Computed values

| Crystal | Case | Theory | d_TS(Al–C) of the bond cleaved in the reaction [Å] | Lower bound for the imaginary normal-mode frequency of the first-order saddle point [cm^-1] |
|---|---|---|---|---|
| pristine Cu(111) | reaction Al(iBu)3 → Al(iBu)2* + iBu* (Al(iBu)3 = triisobutylaluminium), in-plane cell area 1.48 nm² | r²SCAN+rVV10 | 3.03 | 84 |